Computed values

Calculations on a neutral Pb vacancy (site 6 of 6) in Pb3SnS3Se (space group Cm) (48-atom cell) with optB86b-vdW yield a calculated gap between filled and empty levels of 0.000 eV.
Calculations on Sb_{Al}^{0} in Zr5AlSb3 (space group P6_3/mcm, No. 193) (36-atom supercell, referenced to the pure elements) with r²SCAN+SOC (remark: doubtful: it includes the strain energy of another functional's geometry) yield a formation energy of 0.01 eV.
Calculations on a free-standing 2D crystal of TaCoTe5 (space group Cmcm, No. 63) (layer number N = 1) with HSE06 hybrid DFT yield a density of states within about 0.2 eV of the Fermi level of 0.386 states/eV per atom.
With DFT (PBEsol), we obtain for V_{Co}^{0} (site 2 of 4) in TiNb3Co8 (space group P3m1, No. 156) (36-atom supercell, referenced to the pure elements) a formation energy of 2.31 eV.